DFT results

Compound & Symmetry & Method & Result \\
\hline
Ga$_{2}$Mg & P6/mmm & DFT (r2SCAN) & abs(C$_{Q}$) for Ga 18.0 MHz; maximum gallium nuclear quadrupole resonance (NQR) frequency 9.01 MHz \\
TaVO4 & P2/c & r2SCAN+U & abs(C$_{Q}$) for V 10.1 MHz; maximum vanadium nuclear quadrupole resonance (NQR) frequency 2.15 MHz \\
RhTiZr & Imma & DFT (r2SCAN) & abs(C$_{Q}$) for Ti 14.2 MHz; maximum titanium nuclear quadrupole resonance (NQR) frequency 2.96 MHz; EFG V$_{zz}$ (Rh) -8.96 ×10²¹ V/m²; asymmetry parameter of the electric field gradient at Rh 0.43 \\
ZrPd3 & P63/mmc & DFT (r2SCAN) & abs(C$_{Q}$) for Pd 147 MHz; maximum palladium nuclear quadrupole resonance (NQR) frequency 44.1 MHz \\
HfLi$_{2}$Cs$_{2}$Te$_{4}$ & C222 & r2SCAN+rVV10 & abs(C$_{Q}$) for Hf 130 MHz; maximum hafnium nuclear quadrupole resonance (NQR) frequency 27.9 MHz; EFG V$_{zz}$ (Te) 4.68 ×10²¹ V/m²; asymmetry parameter of the electric field gradient at Te 0.53 \\
Rb$_{6}$AsF$_{12}$ & R-3 & DFT (r2SCAN) & abs(C$_{Q}$) for As 1.48 MHz; maximum arsenic nuclear quadrupole resonance (NQR) frequency 0.739 MHz \\
ZnAg$_{11}$Ca & C2/m & DFT (r2SCAN) & abs(C$_{Q}$) for Zn 14.1 MHz; maximum zinc nuclear quadrupole resonance (NQR) frequency 4.17 MHz \\
NpAlBaO$_{6}$ & P312 & DFT (r2SCAN) & abs(C$_{Q}$) for Al 1.45 MHz; maximum aluminum nuclear quadrupole resonance (NQR) frequency 0.435 MHz; EFG V$_{zz}$ (Np) 25.2 ×10²¹ V/m²; asymmetry parameter of the electric field gradient at Np 0.00; EFG V$_{zz}$ (O) 2.62 ×10²¹ V/m²; asymmetry parameter of the electric field gradient at O 0.23 \\
AcMgRbCl$_{6}$ & P-31c & r2SCAN+rVV10 & abs(C$_{Q}$) for Cl 7.09 MHz; maximum chlorine nuclear quadrupole resonance (NQR) frequency 4.09 MHz \\
Ga$_{2}$ZnTi$_{9}$ & P4/mmm & DFT (r2SCAN) & abs(C$_{Q}$) for Ga 1.98 MHz; maximum gallium nuclear quadrupole resonance (NQR) frequency 0.990 MHz \\
Mo$_{5}$B$_{2}$As & I4/mcm & DFT (r2SCAN) & abs(C$_{Q}$) for As 54.6 MHz; maximum arsenic nuclear quadrupole resonance (NQR) frequency 27.3 MHz \\
In$_{2}$CaCs$_{3}$Br$_{9}$ & P-3m1 & r2SCAN+rVV10 & abs(C$_{Q}$) for In 11.4 MHz; maximum indium nuclear quadrupole resonance (NQR) frequency 1.91 MHz \\
SrPt3In3 & P63/m & DFT (r2SCAN) & abs(C$_{Q}$) for In 351 MHz; maximum indium nuclear quadrupole resonance (NQR) frequency 57.6 MHz \\
MgCaS$_{2}$ & R-3m & DFT (r2SCAN) & abs(C$_{Q}$) for Mg 0.833 MHz; maximum magnesium nuclear quadrupole resonance (NQR) frequency 0.250 MHz; EFG V$_{zz}$ (S) -0.60 ×10²¹ V/m²; asymmetry parameter of the electric field gradient at S 0.00; abs(C$_{Q}$) for S 1.00 MHz; maximum sulfur nuclear quadrupole resonance (NQR) frequency 0.501 MHz \\
Bi$_{2}$ZnBaCs$_{2}$ & Pmc2$_{1}$ & r2SCAN+rVV10 & abs(C$_{Q}$) for Zn 28.8 MHz; maximum zinc nuclear quadrupole resonance (NQR) frequency 8.61 MHz \\
CoErGe & Pnma & DFT (r2SCAN) & abs(C$_{Q}$) for Ge 19.2 MHz; maximum germanium nuclear quadrupole resonance (NQR) frequency 3.10 MHz \\